Calculated properties

When substitutional germanium on the tin site in MoSn2 [I4/mcm, #140] (1-in-16 replacement) is calculated with r2SCAN-L, the density of states within about 0.4 eV of the Fermi energy is 0.471 states/eV per atom. When NiAuCu2Zn4 [R-3m, #166] is calculated with HSE, the density of states within about 0.4 eV of the Fermi energy is 0.226 states/eV per atom. When a neutral nitrogen-site vacancy (next to 6 Ta) in TaNbN [P-3m1, #164] (24 atoms per supercell) is calculated with r²SCAN, the density of states within about 0.4 eV of the Fermi energy is 0.510 states/eV per atom. We ran HSE06+D3(BJ) on substitutional chlorine on the selenium site (site 2 of 2) in NbW3S6Se2 [P3m1, #156] (1-in-8 replacement) and found that its density of states within about 0.4 eV of the Fermi energy is 0.223 states/eV per atom. When substitutional arsenic on the sulfur site (site 2 of 5) in Nb2W2S5Se3 [Pm, #6] (1-in-10 replacement) is calculated with r2SCAN+rVV10, the density of states within about 0.4 eV of the Fermi energy is 0.484 states/eV per atom. We ran SOGGA11 on Ti3VGe4Si4 [C2, #5] and found that its density of states within about 0.4 eV of the Fermi energy is 0.361 states/eV per atom. When the neutral zirconium self-interstitial in HfZr3Ti4N4 [Pm, #6] (24 atoms per supercell) is calculated with HSE (remark: doubtful: the average over energy may be far from the value at the Fermi level itself, and can even change the other way), the density of states within about 0.4 eV of the Fermi energy is 0.339 states/eV per atom. We ran rVV10 on neutral oxygen at an interstitial site in W2TiMoTe8 [P-6m2, #187] (36 atoms per supercell) and found that its density of states within about 0.4 eV of the Fermi energy is 0.331 states/eV per atom. When a neutral tin-on-gold antisite in Pd2AuSn4 [R-3m, #166] (28 atoms per supercell) is calculated with rev-vdW-DF2, the density of states within about 0.4 eV of the Fermi energy is 0.353 states/eV per atom. We ran TASK on substitutional niobium on the palladium site in TiPdGe [P-62m, #189] (16.7% Nb-doped) and found that its density of states within about 0.4 eV of the Fermi energy is 0.534 states/eV per atom. We ran GGA-PBEsol on VCoPtPd [I-4m2] (remark: doubtful) and found that its density of states within about 0.4 eV of the Fermi energy is 1.045 states/eV per atom, its electron spin polarization in an energy window around EF is -37.40 % and its max. atomic spin moment ms is 1.063 μ_B. We ran HSE12s on neutral carbon at an interstitial site in SrRh6As4 [P-6m2, #187] (33 atoms per supercell) and found that its density of states within about 0.4 eV of the Fermi energy is 0.365 states/eV per atom.